## rhombohedral CuInAl4S8 (#160)
r²SCAN results
single-axis rms displacement u_rms (Cu, 0 K): 0.050 angstrom
single-axis rms displacement u_rms (In, 0 K): 0.039 angstrom
single-axis rms displacement u_rms (Al, 0 K): 0.053 angstrom
single-axis rms displacement u_rms (S, 0 K): 0.048 angstrom

## hexagonal Ba2Mn2Bi2O (#194)
r2SCAN+rVV10 results
single-axis rms displacement u_rms (Ba, 0 K): 0.040 angstrom
single-axis rms displacement u_rms (Mn, 0 K): 0.047 angstrom
single-axis rms displacement u_rms (Bi, 0 K): 0.036 angstrom
single-axis rms displacement u_rms (O, 0 K): 0.063 angstrom

## monoclinic Nd2MgSnO6 (#14)
r²SCAN results
single-axis rms displacement u_rms (Nd, 0 K): 0.032 angstrom
single-axis rms displacement u_rms (Mg, 0 K): 0.048 angstrom
single-axis rms displacement u_rms (Sn, 0 K): 0.029 angstrom
single-axis rms displacement u_rms (O, 0 K): 0.056 angstrom

## wurtz-stannite Ag2CdSnS4
r2SCAN+rVV10 results
single-axis rms displacement u_rms (Ag, 0 K): 0.058 angstrom
single-axis rms displacement u_rms (Cd, 0 K): 0.050 angstrom
single-axis rms displacement u_rms (Sn, 0 K): 0.041 angstrom
single-axis rms displacement u_rms (S, 0 K): 0.056 angstrom

## monoclinic MnPSe3 (#12)
r2SCAN+rVV10 results
single-axis rms displacement u_rms (Mn, 0 K): 0.054 angstrom
single-axis rms displacement u_rms (P, 0 K): 0.047 angstrom
single-axis rms displacement u_rms (Se, 0 K): 0.045 angstrom

## monoclinic VP4 (#15)
r²SCAN results
single-axis rms displacement u_rms (V, 0 K): 0.040 angstrom
single-axis rms displacement u_rms (P, 0 K): 0.045 angstrom

## SiSeS (P21/c)
r2SCAN+rVV10 results
single-axis rms displacement u_rms (Si, 0 K): 0.052 angstrom
single-axis rms displacement u_rms (Se, 0 K): 0.049 angstrom
single-axis rms displacement u_rms (S, 0 K): 0.059 angstrom

## rhombohedral Zr3Ta2C5 (#166)
r²SCAN results
single-axis rms displacement u_rms (Zr, 0 K): 0.030 angstrom
single-axis rms displacement u_rms (Ta, 0 K): 0.027 angstrom
single-axis rms displacement u_rms (C, 0 K): 0.051 angstrom